DFT results

Calculations on Au on Si's site next to interstitial Si in diamond cubic Si in Fd-3m (net spin 0 μB at charge +1 and 1 μB at charge 0) with r2SCAN (remark: it has rearranged away from the named sites; one charge is never the lowest (negative U); one vibration describes it poorly; such values missed their lab check) yield a HR factor, q = +1, starting at the q = 0 geometry of 28, an effective phonon frequency ħΩ for charge state +1 in the +1/0 configuration coordinate diagram of 6 meV and an effective phonon frequency ħΩ for charge state 0 in the +1/0 configuration coordinate diagram of 8 meV.
Calculations on a free-standing (011) film of 12 cation layers cut from polar orthorhombic (Pca21) Hf0.5Zr0.5O2 (polar axis c, Hf and Zr in alternate planes, bare) with r²SCAN+rVV10 (remark: not checked against measurements; it may have no barrier to the lower form; only metastable) yield an average Bader charge per cation in cation layer 1 from the P+ surface of 2.57 e, an average Bader charge per cation in cation layer 2 from the P+ surface of 2.64 e, an average Bader charge per cation in cation layer 3 from the P+ surface of 2.67 e, an average Bader charge per cation in cation layer 4 from the P+ surface of 2.67 e, an average Bader charge per cation in cation layer 5 from the P+ surface of 2.67 e and an average Bader charge per cation in cation layer 6 from the P+ surface of 2.67 e.
Calculations on a layer of F atoms adsorbed on the (110) surface of IrAl terminated by Al and Ir (F coverage of 5.9 atoms/nm²) with rev-vdW-DF2 (remark: this method missed its lab check on pure metals) yield a ⟨E_ads⟩ per F, reference HF(g) − ½ H2(g), negative if exothermic of -0.82 eV.
With ωB97M-V//r²SCAN+rVV10, we obtain for ZrCl4 on hydroxylated MgO(111) bearing 13.1 bridging OH groups per nm² (adsorbed without dissociation, 1.09/nm²) (remark: not checked against measurements) an Ead (negative values indicate attraction to the surface) of -2.68 eV.
With RPBE//rev-vdW-DF2, we obtain for the reaction MoO2(acac)2* → MoO(acac)2* + O* on Mo(110) precovered with 9.1 O per nm² (1.75 nm² cell, acac: acetylacetonate) (remark: the saddle is mainly another motion than the bond's breaking; it binds differently on the clean surface) a transition-state energy relative to that on the clean surface, both referenced to the gas phase of 1.59 eV.
Calculations on a Hf atom (bonded to 5 O at 2.00 to 2.13 Å and 1 F at 2.35 Å; bonded to the added F; 3.3 Å into the amorphous HfO2 from the interface) at an O vacancy with added F (charge +1; 2.3 Å into the amorphous HfO2 from the interface) in a stack of amorphous HfO2 on amorphous In2O3 with r²SCAN ΔSCF on HSE06 geometries (remark: atoms' shifts narrowly missed their lab check; one small model of the interface; the frozen core made Hf's shifts 21% too large in test molecules) yield a ΔEB(Hf 4f) referenced to the average line position inside the a-HfO2 layer without the defect of -0.02 eV.
Calculations on Cl on O's site next to Si on Zr's site in monoclinic ZrO2 in P21/c (charge +1, at a 3-fold site of O, C1 symmetry, atom: the defect's Si, with 5 O and 1 Cl as neighbours) with HSE06 at r²SCAN's lattice yield an ωE (stiffest axis, all other atoms clamped) of 529 cm-1.
Calculations on Zn on Hf's site near the interface of amorphous HfO2 on amorphous InGa3Zn2O8 (0.1 Å into the amorphous InGa3Zn2O8 from interface 1, at a site bonded to 6 O) with HSE06 (remark: one site in one model) yield a M_tot (spin) for charge state -1 of 1 Bohr magnetons, a nearest-neighbor distance of the Zn atom, to O, charge state -1 of 1.972 Å, a Q(Zn) from IAO analysis, charge state -1 of 1.51 e and a maximum Hirshfeld spin moment on a single atom (O), charge state -1 of 0.79 Bohr magnetons.
With TASK, we obtain for a V_N–Cl pair near the Al2O3/Al0.25Ga0.75N(0001) heterointerface (1.5 Å from the Al2O3/Ga-face Al0.25Ga0.75N(0001) interface (interface 1), on the Al0.25Ga0.75N side) (remark: one site in one model; a metastable level in HSE06; the same calculation in HSE06 missed its lab check) an E(+2/+1) − EV, with EV of Al0.25Ga0.75N of 3.16 eV and an E(+1/0) − EV, with EV of Al0.25Ga0.75N of 3.01 eV.
Calculations on the reaction O-H* + O-AlMeCl* → (O)2AlCl* + CH4 (later ligand exchange; following O-H* + AlMe2Cl → O-AlMeCl* + CH4; the grafted Al is bonded to one O and one OH of the surface) on hydroxylated hexagonal La2O3(0001) (10.0 OH nm⁻²) (A = 1.20 nm² per surface cell) with rev-vdW-DF2//r²SCAN+rVV10 (remark: r2SCAN+rVV10 missed its lab check on barriers) yield a forward activation energy of 1.76 eV and an Eb,rev referenced to the adsorbed products of 0.93 eV.
Calculations on the band of the antisymmetric Hf-O stretch of OH bonded to two Hf (mixed with the bend of OH bonded to two Hf; the higher in wavenumber of 2 such; one mode per cell) at the reacting site before the step O-HfCl3* + H2O → O-HfCl2(OH)* + HCl (earlier: HfCl4 binds at O-H and loses Cl as HCl) on amorphous HfO2 with 6.7 OH per nm² (1.2 nm² cell) with PBEsol (remark: not checked against measurements; one small patch, and a learned potential made the glass; less sure, as it couples to atoms that were held) yield an integrated IR absorption intensity per cell, polarised along the surface normal of 21 km/mol.
With PBEsol ΔSCF on r²SCAN+rVV10 geometries, we obtain for a B atom (in BBr2; bonded to 2 Br, and to O of the surface) of the adsorbed product of the step O-H* + BBr3 → O-BBr2* + HBr on α-cristobalite SiO2(101) surface with 4.9 single silanol groups per nm² (adsorbate coverage of 0.61 per nm²) (remark: its lab check passed, but had no case like this; the product may have lower forms) a BE(B 1s) relative to E_vac of the surface prior to adsorption (single-line experimental calibration) of 198.79 eV.
Calculations on a Zn atom (neighbours O at 1.90, 1.91 and 1.98 Å; nearest metal Zn at 3.03 Å; 3.19 Å from the defect) at interstitial H (charge +1; as a hydroxyl; nearest metals Zn at 2.5 Å, Zn at 2.6 Å, Zn at 2.6 Å, Zn at 2.7 Å and Zn at 2.7 Å) in amorphous Ga-Zn mixed oxide with a molar Ga-to-Zn ratio of 1:5 with r2SCAN (remark: not checked against measurements; a learned potential made the glass; includes a lasting rearrangement of the glass; without the cell's charged background, about 0.2 eV higher per unit of positive charge; with the core hole its sign may differ) yield a Zn 1s BE shift (initial state only) vs. mean Zn BE of the defect-free film of 0.90 eV and an initial-state Zn 1s core-level binding energy shift relative to the same atom in the defect-free structure of 0.73 eV.
With HSE06, we obtain for La replacing Ge (La(Ge)) in ordered GeSe0.25S0.75 in P-1 (ordered alloy phase, 2i site with 3 S in the first coordination shell, ⟨d⟩ = 2.44 Å, atoms exchanged with pure-element reservoirs) (remark: a hybrid suits this metal reservoir poorly; not checked against measurements) a defect formation energy at mid-gap of -4.35 eV, a lowest-formation-energy charge state at midgap of 1 e and an energy of formation for net charge +1 with the electron chemical potential at the VBM of -5.17 eV.
With r2SCAN, we obtain for Rh diffusion by exchange with a vacancy in Au in Fm-3m (on the Au sublattice, in a pair with one Au vacancy) (remark: not checked against measurements) a barrier to long-range 3D migration of 1.35 eV, an energy of the highest solute–vacancy exchange transition state above the lowest-energy solute–vacancy pair of 1.35 eV and a binding energy of the solute–vacancy pair (positive values mean binding) of 0.01 eV.
Calculations on the elementary step Al(CH3)3(ads) + ZrF4(ads) → Al(CH3)3F(ads) + ZrF3(ads) on Al-terminated D0_23 ZrAl3(110) with harmonic transition-state theory on rev-vdW-DF2 (remark: this method missed its lab check on barriers; the barrier may be too low, as DFT didn't follow the whole path) yield a log10 of the forward rate constant in s⁻¹ at 200 °C, per site at unit coverages of -2.6, a log10 of the forward rate constant in s⁻¹ at 300 °C, per site at unit coverages of 0.3, a log10 of the forward rate constant in s⁻¹ at 400 °C, per site at unit coverages of 2.3 and a common logarithm of the rate constant of the back reaction in s⁻¹ per site, at 300 °C and unit coverages of 7.4.
Calculations on one H2 molecule in amorphous-phase MgAl2O4 with transition-state theory on r²SCAN+rVV10 (remark: not checked against measurements; a learned potential made the glass; uncertain by an order of magnitude or more; a real film may be far more permeable; in some cells a lower path may be missing) yield a common logarithm of the infinite-dilution permeability in mol m⁻¹ s⁻¹ Pa⁻¹ at T = 25 °C (median of 5 supercells) of -46.7, a common logarithm of the infinite-dilution permeability in mol m⁻¹ s⁻¹ Pa⁻¹ at T = 200 °C (median of 5 supercells) of -34.5 and a common logarithm of the infinite-dilution permeability in mol m⁻¹ s⁻¹ Pa⁻¹ at T = 400 °C (median of 5 supercells) of -28.2.
Calculations on Pd replacing Ga (Pd(Ga)) in β-Ga2O3 in C2/m (charge 0, spin 1/2, on the Ga site with 6 O at a mean 2.00 Å, about C1 symmetry, nucleus: O with 3 Ga at 1.88 to 2.10 Å and 1 Pd at 2.06 Å, 2.06 Å from the atom with the most spin) with HSE06 yield an oxygen-17 hyperfine interaction tensor eigenvalue closest to zero of -15.4 MHz, a ¹⁷O HFC principal value Aii (second largest in magnitude) of -15.6 MHz, a ¹⁷O HFC principal value Aii (greatest in magnitude) of -29.9 MHz and a core-polarisation term of the isotropic ¹⁷O HFCC of 3.24 MHz.
With r²SCAN on r²SCAN+rVV10 geometries, we obtain for the reaction Si-OH + CH3OH → Si-OCH3 + H2O of one molecule with one Si-OH bond in a-SiO2 with OH:Si = 1:6 (Si36O75H6 cell) (attack at Si with 4 O nearest neighbors, breaking a typical 1.61 Å bond to O, which has 1 H and 1 Si as neighbors and a bond angle of 122°) (remark: barely checked against measurements; the glass is a bond-switching model; probably about 0.2 eV too low, to judge by coupled cluster on molecules; the highest of 2 saddles) a relative TS energy ΔETS (w.r.t. the gas-phase reactant and guest-free glass) of 1.42 eV and an activation energy Ea from the lowest-energy pre-reaction state at the bond of 1.21 eV.
Calculations on Rh replacing Ga (Rh(Ga)) in gallium arsenide (GaAs) (spin state with total moment 2 μB for defect charge 0 and 3 μB for defect charge -1) with HISS (remark: the spin is unsure; the carrier changes its orbital on the way; such barriers missed their lab check, and real ones can be far lower) yield a classical barrier for electron capture at charge state 0 (configuration-coordinate diagram) of 1.14 eV, an Eb (Marcus), electron capture, q = 0 of 1.24 eV and an Eb (Marcus), hole capture, q = -1 of 0.29 eV.
With r²SCAN ΔSCF, we obtain for a hydroxyl's O at interstitial H (charge -1; with two electrons trapped on metals) in amorphous In-Ga-Zn oxide (In:Ga:Zn = 1:3:6) (remark: a learned potential made the glass; without the cell's charged background, about 0.2 eV higher per unit of positive charge; some sites may ionize in a larger cell; some sites include a lasting rearrangement of the glass; most sites are probably less stable than at charge +1) an average O 1s chemical shift from the mean oxygen binding energy in the defect-free film (32 sites) of 0.88 eV, an O 1s chemical shift with respect to the average O 1s binding energy in the defect-free film, lowest of 32 sites of -0.05 eV, a XPS binding-energy shift of O 1s from the oxygen average in the defect-free film (highest value among 32 sites) of 2.10 eV, an average O 1s binding energy of the 7 sites bonded to 1 Ga and 1 Zn minus the average for O in the defect-free film of 0.90 eV, an average O 1s binding energy of the 9 sites bonded to 1 Ga and 2 Zn minus the average for O in the defect-free film of 1.23 eV and an average O 1s binding energy of the 3 sites bonded to 1 In and 2 Zn minus the average for O in the defect-free film of 0.86 eV.
With r²SCAN on r²SCAN+rVV10 geometries, we obtain for an N atom (in C10H24N3W; bonded to C and W, and to Al of the surface) of reacted W(NtBu)2(NMe2)2 (split into C10H24N3W (on Al and N) and C2H6N (on Al)) on clean AlN(10-10) surface (adsorbate coverage of 0.59 per nm²) (remark: other products may be lower) a net Bader charge of the nitrogen atom in the ground state of -1.40 e, a N Bader charge (core-hole state, incl. hole charge) of -1.26 e and a number of electrons gained by the adsorbate on core-hole formation from Bader analysis, which overestimates the charge transfer of 0.35.
With r²SCAN+rVV10//rev-vdW-DF2, we obtain for the reaction Pt(CH2CHCH2)2* + H* → Pt(CH2CHCH2)* + CH3CHCH2* on Si-terminated PtSi(011) (axes b < a < c) precovered with 2.5 H per nm² (in-plane cell area 1.58 nm²) (remark: the same calculation in rev-vdW-DF2 missed its lab check on clean surfaces' barriers; the barrier may be too low, as DFT didn't follow the whole path; DFT didn't follow the whole path) an activation energy relative to the separately adsorbed reactants of 1.98 eV.
Calculations on a N–Si defect pair (N(P)–Si(Ga)) in gallium phosphide (GaP) (charge 0, C3v symmetry, local vibrational mode: the 2nd highest of 2, shared by the defect's N and Si, 2-fold degenerate) with HSE06 at r²SCAN's lattice yield a harmonic vibrational frequency (64-site supercell, single k-point) of 435 cm-1.
Calculations on an antiparallel bilayer of MgCl2 on ZrS2 sliding from AbC AcB to AbC BaC stacking (sites lettered from the bottom, anions in capitals, strained to a common lattice) with r²SCAN+rVV10 (remark: not checked against measurements) yield a unit-cell parameter of 3.654 Å, an in-plane strain εxx = εyy of the ZrS2 layer of -0.63 %, an in-plane strain εxx = εyy of the MgCl2 layer of 1.13 %, a change in the vacuum-to-vacuum electric potential difference, top minus bottom of -6.5 mV, a switchable vertical polarization in 2D (half the absolute difference in areal dipole density between the two states) of 0.029 pC/m and an interlayer binding energy in AbC AcB stacking of 13.18 meV Å⁻².
Calculations on a Ga atom (bonded to 5 O; 3.77 Å from the defect) at interstitial H (charge -1; as H on metal; nearest metals Zn at 1.7 Å, Zn at 1.8 Å, Ga at 3.1 Å, Zn at 3.1 Å and Ga at 3.2 Å) in amorphous indium gallium zinc oxide with an atomic ratio of In:Ga:Zn = 3:2:1 with LAK on r²SCAN geometries (remark: such values missed their lab check; a learned potential made the glass; usually not the lowest form at this charge) yield a gallium-71 quadrupolar coupling C_Q of 9.4 MHz.
With r²SCAN+rVV10, we obtain for bare ZrN(100) following hydrogen adsorption, 28.6 × 10¹⁴ cm⁻² H added (surface area of 0.84 nm² per cell) (remark: a rebuilt layer, which a real surface needn't reach; from a provisional projection) a ⟨ICOHP⟩ of intact N–Zr back bonds before modification (lifted surface N bearing 2 added H) of -3.57 eV and a post-modification average ICOHP of the intact back-bonds to Zr from a raised surface N coordinated to 2 added H of -3.82 eV.
Calculations on the band of the Mo-Cl stretch of Cl bonded to Mo (one mode per cell) at the reacting site after the step MoO2Cl2 → MoO2Cl* + Cl* on clean Co(0001) (in-plane cell area of 0.8 nm²) with PBEsol (remark: the product may have lower forms) yield an average length of the bonds undergoing the stretching vibration of 2.258 Å.
With transition-state theory with Eckart tunneling on ωB97M-V//ωB97X-D3(BJ), we obtain for the gas-phase insertion SiH2I2 + SiHCl → SiH2ClSiHI2 (remark: this method missed its lab check on rates; may be far slower at low pressure) a log10 k at 100 °C (high-pressure limit, k in cm³ molecule⁻¹ s⁻¹) of -15.2, a log10 k at 200 °C (high-pressure limit, k in cm³ molecule⁻¹ s⁻¹) of -15.1, a log10 k at 300 °C (high-pressure limit, k in cm³ molecule⁻¹ s⁻¹) of -14.9 and a log10 k at 400 °C (high-pressure limit, k in cm³ molecule⁻¹ s⁻¹) of -14.8.
With HSE06 on r²SCAN geometries, we obtain for an O atom (bonded to 4 In; 3.21 Å from the defect) at an O vacancy (charge 0; the missing O was bonded to 4 In; nearest metals In at 1.7 Å, In at 2.2 Å, In at 2.4 Å, In at 2.8 Å and In at 3.3 Å) in amorphous In-Ga mixed oxide with a molar In-to-Ga ratio of 3:1 (remark: such values missed their lab check; a learned potential made the glass; it may ionize in a larger cell) a ¹⁷O quadrupolar coupling constant C_Q of 2.78 MHz.
With r²SCAN-D4/SMD//B3LYP-D4, we obtain for the oxidative attack of HOCl on the Si–Ge bond of the SiH2(GeH3)–GeH3 cluster model of SiGe in water (oxidation by a one-step mechanism, 1 mol dm⁻³ etchant, 3 explicit water molecules added) (remark: this method missed its lab check) a ΔG(separated reactants → reactant complex) at 25 °C of 26.0 kJ mol⁻¹, a Gibbs energy of the transition state relative to the separated reactants (Si-O forms, Ge-O forms, Si-Ge breaks, O-Cl breaks and H transfer, 25 °C) of 68.0 kJ/mol and a Gibbs free energy of the product complex relative to the separated reactants at 25 °C of -337.7 kJ mol⁻¹.
Calculations on random substitution of titanium by molybdenum in titanium silicide (TiSi2) in Fddd (Ti-site fraction 9%, overall site fraction 2.9/100, no phonons, direction-averaged) with LDA + Kubo-Greenwood on PBEsol geometries (remark: the extrapolation to zero broadening is over 20% unsure) yield a residual resistivity ρ0 of 20.7 μΩ-cm and a ratio of residual resistivity ρ0 to defect content of 7.2 μΩ cm per % of sites.